Q: What does kinetic Monte Carlo on BEEF-vdW (VASP) give for oxygen adsorbed on a single atomic layer of platinum on iridium (111) after a dose of 30 langmuir of O₂ at 200 kelvin?
A: The θO is 0.00 ML.